[rev-vdW-DF2] SiCHCH2 adsorbed on θ-CuAl2(001) with Al termination: nearest-neighbour C_ads–Al_surf distance = 2.03 angstrom, nearest-neighbour Si_ads–Al_surf distance = 2.40 angstrom, nearest-neighbour Si_ads–Cu_surf distance = 2.47 angstrom, d_max(C-H) within the adsorbate = 1.11 angstrom, d(C–C) in the adsorbate = 1.53 angstrom, C-Si bond length of the adsorbed species = 1.89 angstrom